Simulation summary

Crystal	Symmetry	Method	Result
ErAgSn	P63mc	r2SCAN	DOS at the Fermi level (SOC included) 0.12 per eV per atom
orthorhombic CePdGa intermetallic	Pnma	r2SCAN	gallium 4s occupation number per atom 1.2; DOS-weighted average of E − EF over occupied Ga 4s states -6.36 eV; gallium 4p occupation number per atom 2.0; DOS-weighted average of E − EF over occupied Ga 4p states -2.25 eV